At the r²SCAN level, LaCoC<sub>2</sub> [Amm2, No. 38] shows a 2p-projected electron count per C site in the occupied bands of 3.2 and a carbon 2p band centre (filled states only, Fermi level at zero) of -4.80 eV. At the r²SCAN level, CaFe<sub>2</sub>AsN [Cmcm, No. 63] shows a net spin moment of 0.00 μ_B/atom. According to r²SCAN, Na<sub>4</sub>YSc<sub>3</sub>Se<sub>8</sub> [R-3m, No. 166] has an in-plane (ab) hole effective mass of 0.45 m_e and a hole eff. mass (c direction) of 4.4 m_e. According to r²SCAN+U+rVV10, Tl<sub>2</sub>MoCl<sub>6</sub> [I4/mmm, No. 139] has an electric field gradient (EFG) V<sub>zz</sub> at thallium nuclei of 3.05 ×10²¹ V/m², an EFG asymmetry parameter η at the Tl site of 0.00, an electric field gradient (EFG) V<sub>zz</sub> at molybdenum nuclei of -13.7 ×10²¹ V/m², an EFG asymmetry parameter η at the Mo site of 0.00, a magnitude of the Mo quadrupole coupling constant of 7.27 MHz and a highest Mo NQR frequency of 2.18 MHz.